Computed values

The Hf–H complex (Hf(Al)–H(i)) in corundum (Al2O3) (charge -1, spin 1/2, about C1 symmetry, nucleus: Al with 6 O at 1.84 to 2.00 Å, 3.45 Å from the atom with the most spin) was studied in PBEsol on HSE06 geometries (remark: the isotropic part lacks core polarization), where its ²⁷Al Fermi contact coupling A_iso equals 36.0 MHz and its ²⁷Al anisotropic hyperfine constant b (A∥ = a + 2b) equals 0.63 MHz.
A Cd-on-Al substitution in w-AlN (charge +1, spin 1, about C1 symmetry, nucleus: Al with 4 N at 1.87 to 1.89 Å, 1.89 Å from the atom with the most spin, the lower in isotropic coupling's size of 2 such) was studied in DD-PBE0 on HSE06 geometries (remark: the isotropic part lacks core polarization), where its ²⁷Al Fermi contact coupling A_iso equals -10.8 MHz and its ²⁷Al anisotropic hyperfine constant b (A∥ = a + 2b) equals 0.29 MHz.